Q: What does HSE06 give for Pt5AlSn (P4/mmm, no. 123)?
A: The C33 is 270.1 GPa, the C44 is 97.78 GPa, the Poisson's ratio (Hill) is 0.332, the longitudinal sound velocity vl (polycrystalline) is 4.344 km s⁻¹, the polycrystalline transverse sound velocity is 2.177 km s⁻¹ and the Debye temperature from elastic constants is 285.0 K.

Q: What does r2SCAN give for NaAgTiF6 (P312, no. 149) (remark: doubtful: two programs disagree under PBEsol)?
A: The lattice parameter c is 4.674 Å.

Q: What does SCAN give for AgRhS2 (R-3m)?
A: The volume per atom is 19.2 Å3/atom.

Q: What does HSE06 give for A15 Ta3Sn (under biaxial strain of -2.4% in the (001) plane)?
A: The calculated energy band gap is 0.00 eV.
As measured, unstrained Ta3Sn (A15, Pm-3n) has a band gap of 0 eV (a metal, no gap).

Q: What does HSE06 give for rocksalt lead telluride (under uniaxial strain of +1.2% in the [111] direction)?
A: The calculated Eg (direct) is 1.179 eV, the ΔE vs. the undeformed cell is 0.656 meV/atom and the uniaxial stress (+ tensile, − compressive) is 0.511 GPa.
As measured, unstrained PbTe (rocksalt, Fm-3m) has a smallest direct gap of 0.32 eV (300 K).

Q: What does HSE03 give for SrCaN4 (C2) (+2% uniaxial strain along [010])?
A: The frequency of the lowest Γ-point optical mode (negative values denote imaginary frequencies) is 130.7 cm-1.

Task: estimate the PET-OMat-S+D3(BJ) (machine-learned potential) result for AgHg2GaSe3S (Cm, no. 8) (remark: without LO-TO splitting).
Answer: highest Γ-point phonon frequency 313 cm-1

Task: estimate the HSE06 result for Hf2ZrTi3N6 (C2/m, no. 12) (under uniaxial strain of +0.8% in the [100] direction).
Answer: calculated energy band gap 0.00 eV

Task: estimate the CHGNet 0.3.0 (machine-learned potential) result for CaAlGa3O7 (P1) (+2% uniaxial strain along [010]).
Answer: ΔE vs. the undeformed cell 1.062 meV/atom and uniaxial stress (+ tensile, − compressive) 1.266 GPa

Q: What does r2SCAN+rVV10+SOC give for NbAl (P21/m) (on the lattice of VAl)?
A: The DOS near EF (about ±0.2 eV) is 0.549 states/eV per atom and the Fermi-surface average of vF is 4.273 10⁵ m/s.

Q: What does PBEsol give for NbCu2 (P6/mmm, no. 191)?
A: The frequency of the lowest Γ-point optical mode (negative values denote imaginary frequencies) is 109.7 cm-1, the ρph(300 K) along c is 3.784 μΩ-cm, the λep is 0.179 and the electronic mean free path at T = 300 K is 14.90 nm.

Task: estimate the PBEsol+SOC result for YMn2Si2 (Fmmm).
Answer: DOS near EF (about ±0.4 eV) 0.632 states/eV per atom, maximum spin magnetic moment on a single atom 1.939 μ_B and largest absolute orbital contribution to an atom's magnetic moment 0.026 μ_B
Measurements on YMn2Si2 (phase not stated) find an ordered moment of 1.8 μB (for Mn, 80 K, approximate, common to the compound series, neutron diffraction).